Calculated properties

compound & system & functional & remark & adsorption energy for molecular (undissociated) adsorption, negative if favourable [eV] \\
\hline
Ru(0001) (clean surface) & dichlorobis(cyclopentadienyl)hafnium adsorbed, simulation cell cross-section 1.01 nm² & rev-vdW-DF2//r2SCAN+rVV10 & this method missed its lab check on desorption & -1.67 \\
amorphous Al2O3 with 7.2 OH per nm² & H2O adsorbed on a full inhibitor layer of acetic acid (bound by AcOH + OH* → C2H3O2* + H2O; 5.4 per nm²), 1.11 nm² cell & optB88-vdW//r2SCAN+rVV10 & r2SCAN+rVV10 missed its lab check on layers' densities and losses; one patch of a glass that a learned potential made; the slab has a lower form & -0.96 \\
W(110) (clean surface) & hexanethiol adsorbed, simulation cell cross-section 1.13 nm² & rev-vdW-DF2//r2SCAN+rVV10 & this method missed its lab check on desorption & -2.02 \\
dried amorphous SiO2 surface exposing strained Si sites (free OH density 1.4 nm⁻²) & tetrakis(ethylmethylamido)hafnium adsorbed, simulation cell cross-section 1.45 nm² & ωB97M-V//r2SCAN+rVV10 & not checked against measurements; one patch of a glass that a learned potential made; the slab has a lower form & -3.89 \\
a-Si3N4 with 4.3 NH2/nm² and 4.3 NH/nm² & MoCl5 adsorbed on a full inhibitor layer of methanesulfonic acid (bound by MeSO3H + NH2* → CH3SO3* + NH3; 3.4 per nm²), simulation cell cross-section 1.16 nm² & r2SCAN+rVV10 & not checked against measurements; one patch of a glass that a learned potential made; the slab has a lower form & -0.82 \\
amorphous HfO2 with 6.7 OH/nm² & (cyclopentadienyl)tris(dimethylamido)hafnium adsorbed on a full inhibitor layer of HCOOH (bound by HCOOH + OH* → CHO2* + H2O; 6.7 per nm²), less one molecule per cell,, simulation cell cross-section 1.19 nm² & ωB97M-V//r2SCAN+rVV10 & not checked against measurements; one patch of a glass that a learned potential made & -1.19 \\
Mo(110) (clean surface) & MoO2Cl2 adsorbed on a full inhibitor layer of 1,3-dimethylimidazol-2-ylidene (bound by IMe → C5H7N2* + ½ H2; 2.6 per nm²), less one molecule per cell,, simulation cell cross-section 1.54 nm² & optB88-vdW//r2SCAN+rVV10 & not checked against measurements; its electronic state is in doubt & -4.77 \\
bare TiN(100) slab & (2,4-dimethylpentadienyl)(ethylcyclopentadienyl)ruthenium adsorbed on a full inhibitor layer of ethanol (bound by EtOH → C2H5O* + ½ H2; 6.7 per nm²), simulation cell cross-section 1.78 nm² & optB88-vdW//r2SCAN+rVV10 & not checked against measurements & -0.74 \\